[r²SCAN+rVV10] α-cristobalite SiO2 cut along the (101) plane and hydroxylated to 4.9 Q³ Si–OH groups per nm², etch step (*O)SiF3 + ClF3(g) → *OClF2 + SiF4(g) (ClF3 breaking the last Si-O back bond; once the site has reacted with 2 HF), lateral cell size: 1.63 nm²: length of the new O-Cl bond in the product = 1.79 Å